Calculations on the (100) surface of VTiGe2 (Immm) (5.3 Å film) with PBE yield a specific surface energy of 1.68 J/m^2.

Calculations on a (001)-oriented surface of cubic YP (yttrium(III) phosphide) (Fm-3m, cubic) (11.2 Å film) with PBEsol yield a specific surface energy of 0.85 J/m^2.